Calculated properties

Q: What does r2SCAN+rVV10 on rev-vdW-DF2 geometries give for an ordered monolayer of the sulfonic acid C4H10O3S (R-SO3H → RSO3* + H*, R = butyl, H* on a surface anion) on clean GaN(10-10) surface (molecules packed at 4.06 per nm², 2 to a cell) (remark: this kind of calculation missed its lab check; such changes were mostly too negative)?
A: The change in work function on coating (the step in the vacuum level, with no band bending) is -0.51 eV.